First-principles data

At the HSE06 level, Cu3Ir3V2 in No. 187 (constrained to the V2Ru3Ir3 lattice) shows a density of states within about 0.2 eV of the Fermi level of 0.414 states/eV per atom.
According to HSE06, AlHfPt5 in No. 123 has a density of states within about 0.2 eV of the Fermi level of 0.218 states/eV per atom.
According to r²SCAN+D3(BJ), CsCl-type CdY has a density of states within about 0.2 eV of the Fermi level of 0.868 states/eV per atom, a mean Fermi velocity of 4.134 10⁵ m/s, a Drude plasma energy (mean over directions) of 4.404 eV and a resistivity times mean free path, ρλ (mean over directions) of 12.60 10⁻¹⁶ Ω m².
According to SCAN+rVV10, NbO4Sr2 in No. 139 (constrained to the Ba2NbO4 lattice) has a density of states within about 0.2 eV of the Fermi level of 0.469 states/eV per atom.
According to r2SCAN, AlSn2Y in No. 139 (constrained to the MgYSn2 lattice) has a density of states within about 0.2 eV of the Fermi level of 0.407 states/eV per atom, a mean Fermi velocity of 8.161 10⁵ m/s, a Drude plasma energy (mean over directions) of 5.741 eV, a Drude plasma energy (in the basal plane) of 6.164 eV, a Drude plasma energy (along c) of 4.786 eV and a resistivity times mean free path, ρλ (mean over directions) of 14.31 10⁻¹⁶ Ω m².
At the LDA level, B2 PtSc in No. 221 shows a density of states within about 0.2 eV of the Fermi level of 0.636 states/eV per atom and a mean Fermi velocity of 6.924 10⁵ m/s.
According to PBEsol, Ni3WZn2 in No. 123 has a density of states within about 0.2 eV of the Fermi level of 0.529 states/eV per atom, a shear modulus (Hill average) of 93.65 GPa, a Young's modulus (Hill average) of 243.2 GPa, an elastic constant C11 of 353.9 GPa, an elastic constant C12 of 113.2 GPa and an elastic constant C13 of 162.9 GPa.
According to r2SCAN, B2Co3Ga2 in No. 65 has a density of states within about 0.2 eV of the Fermi level of 0.612 states/eV per atom.
According to mBEEF, Pd2PtSc in No. 123 (P = 5 GPa) has a density of states within about 0.2 eV of the Fermi level of 0.697 states/eV per atom and a mean Fermi velocity of 3.866 10⁵ m/s.
At the WC level, Pt2B in P63/mmc shows a density of states within about 0.2 eV of the Fermi level of 0.577 states/eV per atom.
At the LDA level, rutile molybdenum dioxide shows a density of states within about 0.2 eV of the Fermi level of 0.904 states/eV per atom, a spin polarisation near the Fermi level of 31.77 % and a largest spin moment on one atom of 1.235 μB.
At the r2SCAN level, Al2CuTi in No. 44 (constrained to the CoCuAl2 lattice) shows a density of states within about 0.2 eV of the Fermi level of 0.744 states/eV per atom, a mean Fermi velocity of 3.918 10⁵ m/s, a Drude plasma energy (mean over directions) of 5.409 eV and a resistivity times mean free path, ρλ (mean over directions) of 7.614 10⁻¹⁶ Ω m².
At the PBEsol level, AgBaSbSn in No. 63 shows a density of states within about 0.2 eV of the Fermi level of 0.366 states/eV per atom.
According to HSE06, B3CHf2 in No. 44 has a density of states within about 0.2 eV of the Fermi level of 0.243 states/eV per atom.
At the SOGGA level, Zr4PdZn in P4/mmm shows a density of states within about 0.2 eV of the Fermi level of 0.673 states/eV per atom.
At the SCAN+rVV10 level, CrMnNb2 in No. 225 (under uniaxial strain of +2% in the [001] direction, other dimensions fixed) shows a density of states within about 0.2 eV of the Fermi level of 0.831 states/eV per atom, a mean Fermi velocity of 4.074 10⁵ m/s, an energy relative to the unstrained cell of 6.847 meV/atom and a uniaxial stress, positive in tension of 7.784 GPa.
According to PBEsol, As2Ir2Sr in No. 139 has a density of states within about 0.2 eV of the Fermi level of 0.417 states/eV per atom, a shear modulus (Hill average) of 26.26 GPa, a Young's modulus (Hill average) of 72.52 GPa, an elastic constant C11 of 206.6 GPa, an elastic constant C12 of 97.98 GPa and an elastic constant C13 of 64.21 GPa.
According to PBEsol, Ag2PdY3 in No. 164 has a density of states within about 0.2 eV of the Fermi level of 0.666 states/eV per atom, a shear modulus (Hill average) of 30.32 GPa, a Young's modulus (Hill average) of 81.13 GPa, an elastic constant C11 of 125.5 GPa, an elastic constant C12 of 66.16 GPa and an elastic constant C13 of 58.87 GPa.
According to BEEF-vdW, OsIr3 in Cmmm has a density of states within about 0.2 eV of the Fermi level of 0.910 states/eV per atom and a mean Fermi velocity of 6.259 10⁵ m/s.
At the PBEsol level, MoSi in No. 221 shows a density of states within about 0.2 eV of the Fermi level of 1.158 states/eV per atom and a mean Fermi velocity of 4.421 10⁵ m/s.
At the r2SCAN level, CsCl-type CoGa (applied [001]–[110] shear of +4.5%) shows a density of states within about 0.2 eV of the Fermi level of 0.624 states/eV per atom, a mean Fermi velocity of 2.618 10⁵ m/s, an energy relative to the unstrained cell of 8.980 meV/atom and a shear stress of 5.610 GPa.
According to PBEsol, Al2AsGa2N3 in No. 156 ((0001) plane strained biaxially by +3%, remaining dimensions unchanged) has a density of states within about 0.2 eV of the Fermi level of 0.129 states/eV per atom, an energy relative to the unstrained cell of 21.40 meV/atom and a mean in-plane stress, positive in tension of 7.939 GPa.
At the rSCAN level, L12 Cu3Pd in No. 221 (P = 3 GPa) shows a density of states within about 0.2 eV of the Fermi level of 0.360 states/eV per atom and a mean Fermi velocity of 7.356 10⁵ m/s.
At the PBEsol level, ordered W0.5Mo0.5O2 in No. 65 (-0.75% [001] uniaxial strain) shows a density of states within about 0.2 eV of the Fermi level of 0.280 states/eV per atom, a Drude plasma energy (mean over directions) of 4.117 eV, a resistivity times mean free path, ρλ (mean over directions) of 15.99 10⁻¹⁶ Ω m², an energy relative to the unstrained cell of 0.753 meV/atom and a uniaxial stress, positive in tension of -3.216 GPa.